Simulation summary

an O vacancy near the interface of SiO2 on Si0.75Ge0.25(001) strained to Si (2.0 Å into the amorphous SiO2 from interface 1, total charge 0, reaction: Si-Si + NH3 → Si-NH2 + H-Si) was studied in HISS (remark: one path at one site in one model; an end point may not be fully relaxed; more than one step, with one saddle converged; not checked against measurements), where its apparent activation energy relative to the separated neutral site and gas-phase NH₃ equals 0.96 eV.